DFT results

Al$_3$Hf (I4/mmm), freestanding 0.23 nm (112) film, D0₂₂ structure, 1 atomic layer, 300 K, current along [1$\bar{1}$0] | PBEsol + non-self-consistent spin-orbit coupling on rescaled r²SCAN geometries (remark: not checked against measurements; the relaxation wasn't fully converged; functionals differ widely on its moments; run without spin, though it may be magnetic) | ballistic conductance per width 1.36 G₀/nm | ballistic conductance per cross-sectional area 0.450 ×10¹⁵ S/m² | ratio to the bulk's ballistic conductance per area 0.987 | ratio to the bulk's conductivity (at the same constant relaxation time) 0.371
Cu$_2$Al$_3$ (P$\bar{3}$m1), freestanding 1.23 nm (11$\bar{2}$0) film, 6-monolayer film, J ∥ [1$\bar{1}$00], 300 K | DFT (r2SCAN) (remark: not checked against measurements) | ballistic conductance per width 7.30 G₀/nm | ballistic conductance per cross-sectional area 0.460 ×10¹⁵ S/m² | ratio to the bulk's ballistic conductance per area 0.825 | ratio to the bulk's conductivity (at the same constant relaxation time) 0.598
Os$_2$Al$_3$ (I4/mmm), freestanding 2.12 nm (001) film, 15 atomic planes, Al termination top and bottom, bulk-truncated d$_{12}$(Al–Os) = 1.26 Å, 300 K, I ∥ [010] | PBEsol on rescaled r²SCAN geometries (remark: not checked against measurements) | ballistic conductance per width (Fermi level shifted by -0.2 eV) 20.1 G₀/nm | ballistic conductance per width (Fermi level shifted by -0.1 eV) 16.4 G₀/nm | ballistic conductance per width (Fermi level shifted by +0.1 eV) 13.0 G₀/nm | ballistic conductance per width (Fermi level shifted by +0.2 eV) 11.8 G₀/nm
Ru2Al3 (I4/mmm), free-standing 1.31 nm thick (110) film, 6 atomic layers, 300 K, current along [1-1-1] | PBEsol on rescaled r²SCAN geometries (remark: not checked against measurements) | ballistic conductance per width 7.01 G₀/nm | ballistic conductance per cross-sectional area 0.417 ×10¹⁵ S/m² | ratio to the bulk's ballistic conductance per area 1.26 | ratio to the bulk's conductivity (at the same constant relaxation time) 0.894
OsAl (Pm$\bar{3}$m), freestanding 0.85 nm (110) film, 4-monolayer film, J ∥ [1$\bar{1}$0], 300 K | PBEsol + non-self-consistent spin-orbit coupling on rescaled r²SCAN geometries (remark: not checked against measurements) | ballistic conductance per width 9.18 G₀/nm | ballistic conductance per cross-sectional area 0.840 ×10¹⁵ S/m² | ratio to the bulk's ballistic conductance per area 0.672 | ratio to the bulk's conductivity (at the same constant relaxation time) 0.471
AuAl$_2$ (Fm$\bar{3}$m), freestanding 0.64 nm (110) film, 3-monolayer film, J ∥ [1$\bar{1}$0], 300 K | PBEsol + non-self-consistent spin-orbit coupling on rescaled r²SCAN geometries (remark: not checked against measurements) | ballistic conductance per width 5.64 G₀/nm | ballistic conductance per cross-sectional area 0.687 ×10¹⁵ S/m² | ratio to the bulk's ballistic conductance per area 1.03 | ratio to the bulk's conductivity (at the same constant relaxation time) 0.773
TaP (I4$_1$md), freestanding 1.14 nm (001) film, thickness: 8 atomic layers, termination: asymmetric (Ta on top), top-side adsorbate: ordered Cl at 9 atoms/nm², temperature: 300 K, transport axis: in-plane <100> with the lower conductance | PBEsol on rescaled r²SCAN geometries (remark: not checked against measurements) | ballistic conductance per width 3.78 G₀/nm | ballistic conductance per cross-sectional area 0.259 ×10¹⁵ S/m² | ratio to the bulk's ballistic conductance per area 5.08 | ratio to the bulk's conductivity (at the same constant relaxation time) 3.34
Mo$_3$Si (Pm$\bar{3}$n), freestanding 1.16 nm (100) film, 9 atomic planes ending in Mo/Si at each surface, along whichever <100> direction in the film plane conducts better, 300 K | PBEsol + non-self-consistent spin-orbit coupling on rescaled r²SCAN geometries (remark: not checked against measurements) | ballistic conductance per width 12.2 G₀/nm | ballistic conductance per cross-sectional area 0.818 ×10¹⁵ S/m² | ratio to the bulk's ballistic conductance per area 1.02 | ratio to the bulk's conductivity (at the same constant relaxation time) 0.824
MoP (P-6m2), free-standing 0.84 nm thick (10-10) film, 6 atomic layers, unlike faces with the top one P-terminated, with 9.7 O atoms/nm² adsorbed in an ordered layer on the top face, 300 K, current along [0001] | PBEsol on rescaled r²SCAN geometries (remark: not checked against measurements) | ballistic conductance per width 4.32 G₀/nm | ballistic conductance per cross-sectional area 0.401 ×10¹⁵ S/m² | ratio to the bulk's ballistic conductance per area 0.528 | ratio to the bulk's conductivity (at the same constant relaxation time) 0.247 | ratio to the clean film's ballistic conductance (along the same crystal direction) 0.498
TaAs (I41md), free-standing 0.59 nm thick (001) film, 4 atomic layers, unlike faces with the top one Ta-terminated, with 8.4 F atoms/nm² adsorbed in an ordered layer on the top face, 300 K, current along the less conductive in-plane <100> axis | PBEsol + non-self-consistent spin-orbit coupling on rescaled r²SCAN geometries (remark: not checked against measurements) | ballistic conductance per width 3.91 G₀/nm | ballistic conductance per cross-sectional area 0.520 ×10¹⁵ S/m² | ratio to the bulk's ballistic conductance per area 15.8 | ratio to the bulk's conductivity (at the same constant relaxation time) 13.2
Pt2Al3 (P-3m1), free-standing 1.48 nm thick (01-12) film, 21 atomic layers, 300 K, current along [01-1-1] | PBEsol on rescaled r²SCAN geometries (remark: not checked against measurements) | ballistic conductance per width 5.88 G₀/nm | ballistic conductance per cross-sectional area 0.308 ×10¹⁵ S/m² | ratio to the bulk's ballistic conductance per area 0.690 | ratio to the bulk's conductivity (at the same constant relaxation time) 0.362
Pt2Si (I4/mmm), free-standing 0.7 nm thick (001) film, 5 atomic layers, both faces Si-terminated, 300 K, current along [010] | RPBE on rescaled r²SCAN geometries (remark: not checked against measurements) | ballistic conductance per width 5.68 G₀/nm | ballistic conductance per cross-sectional area 0.626 ×10¹⁵ S/m² | ratio to the bulk's ballistic conductance per area 1.28 | ratio to the bulk's conductivity (at the same constant relaxation time) 0.790